Computed values

revTPSS gives BCo2Fe (Pnma) a largest atom-resolved magnetic moment of 2.38 Bohr magnetons, a net magnetization of 1.52 T, a magnitude of the spin polarisation of the Fermi-level density of states of 70 % and an energy change from FM to the most stable non-FM ordering of 114 meV per magnetic atom.
r²SCAN predicts that Gd2Ge2In (P4/mbm) has a largest atom-resolved magnetic moment of 7.12 Bohr magnetons, a net magnetization of 0.00 T, a magnitude of the spin polarisation of the Fermi-level density of states of 0.00 % and an energy change from FM to the most stable non-FM ordering of -22.4 meV per magnetic atom.
r2SCAN+rVV10 predicts that RhS3V (R3m) has a largest atom-resolved magnetic moment of 1.57 Bohr magnetons, a net magnetization of 0.14 T and an energy change from FM to the most stable non-FM ordering of -41 meV per magnetic atom.
r²SCAN gives V2Pd2N (R-3m) (remark: the magnetic order is undecided) a largest atom-resolved magnetic moment of 0.32 Bohr magnetons, a net magnetization of 0.00 T, a magnitude of the spin polarisation of the Fermi-level density of states of 0.00 % and an energy change from FM to the most stable non-FM ordering of -1 meV per magnetic atom.